m-phase HfO₂ (P21/c) with a titanium content of 12.5% of all cations, epitaxially strained to the (111) plane of the polar phase at -2% biaxial strain, in its own lowest-energy orientation, single Hf₂₈Ti₄O₆₄ SQS by r2SCAN+rVV10 (remark: the monoclinic phase is strongly distorted) -> mean in-plane stress (positive if tensile) -4.1 GPa